compound, space group, system, theory, result
HfFePd₆, P4/mmm, -2.4% biaxial (001) strain at constant perpendicular cell length, DFT (PBEsol), mean distance to the nearest neighbour 2.684 Å; shortest distance from Hf to its first shell of neighbours 2.689 Å; longest distance from Hf to its first shell of neighbours 2.756 Å
KHSO₃, P-1, cell parameters taken from KHSeO₃, r2SCAN meta-GGA, mean distance to the nearest neighbour 1.548 Å; mean distance from the S site to its 3 nearest neighbours 1.552 Å
InGa₅BP₇, R3m, cell parameters taken from InGa₅BAs₇, r2SCAN meta-GGA, mean distance to the nearest neighbour 2.379 Å; mean distance from the P site to its first shell of neighbours 2.439 Å
ZrPt3, Pm-3m, on the lattice of LaPt3, r2SCAN meta-GGA, mean distance to the nearest neighbour 2.980 Å; mean distance from the Zr site to its 12 nearest neighbours 2.980 Å
Al4NP2Sb, Pm, on the lattice of Ga4NP2Sb, r2SCAN meta-GGA, mean distance to the nearest neighbour 2.193 Å; mean distance from the Al site to its first shell of neighbours 2.221 Å
ordered AlP₀.₅As₀.₅, R3m, -2.4% biaxial (10-10) strain at constant perpendicular cell length, HSE06 hybrid DFT, mean distance to the nearest neighbour 2.335 Å; shortest distance from Al to its first shell of neighbours 2.323 Å; longest distance from Al to its first shell of neighbours 2.416 Å
Pu₃Al, P4mm, +3.6% biaxial (001) strain at constant perpendicular cell length, DFT (PBEsol), mean distance to the nearest neighbour 2.716 Å; shortest distance from Al to its first shell of neighbours 2.979 Å; longest distance from Al to its first shell of neighbours 3.406 Å
Ti₃CoIr₂Si₃, P3m1, cell parameters taken from Ti₃CoNi₂Si₃, r2SCAN meta-GGA, mean distance to the nearest neighbour 2.387 Å; mean distance from the Ir site to its first shell of neighbours 2.417 Å
Y4As3P, Pm-3m, on the lattice of Pu4As3P, DFT (PBEsol), mean distance to the nearest neighbour 2.859 Å; mean distance from the Y site to its 6 nearest neighbours 2.859 Å
CsGaTe₂, Ama2, under +1.5% shear between [100] and [001], HSE06 hybrid DFT, mean distance to the nearest neighbour 2.947 Å; shortest distance from Ga to its first shell of neighbours 2.625 Å; longest distance from Ga to its first shell of neighbours 2.646 Å
Ru₄NbC₃N₂, R-3m, cell parameters taken from Ti₄NbC₃N₂, r2SCAN meta-GGA, mean distance to the nearest neighbour 2.067 Å; mean distance from the Ru site to its 6 nearest neighbours 2.157 Å
Ru2Co2Ni5, C2/m, on the lattice of Fe2Co2Ni5, DFT (PBEsol), mean distance to the nearest neighbour 2.436 Å; mean distance from the Ru site to its 12 nearest neighbours 2.466 Å
Li₇Mn₅O₁₂, P2/m, -3% biaxial (100) strain at constant perpendicular cell length, DFT (PBEsol), mean distance to the nearest neighbour 1.913 Å; shortest distance from Mn to its first shell of neighbours 1.863 Å; longest distance from Mn to its first shell of neighbours 1.945 Å
IrCo₄, C2/m, "-2.4% strain along the [100] axis, no transverse cell relaxation", DFT (PBEsol), mean distance to the nearest neighbour 2.426 Å; shortest distance from Co to its first shell of neighbours 2.412 Å; longest distance from Co to its first shell of neighbours 2.587 Å
Li₄UO₅, I4/m, +2.25% biaxial (001) strain at constant perpendicular cell length, r2SCAN meta-GGA, mean distance to the nearest neighbour 2.039 Å; shortest distance from U to its first shell of neighbours 2.027 Å; longest distance from U to its first shell of neighbours 2.220 Å
Ba4AsS3, Pm-3m, "+3.6% biaxial strain in the (111) plane, other dimensions held", r2SCAN meta-GGA, mean distance to the nearest neighbour 3.321 Å; shortest distance from Ba to its first shell of neighbours 3.321 Å; longest distance from Ba to its first shell of neighbours 3.321 Å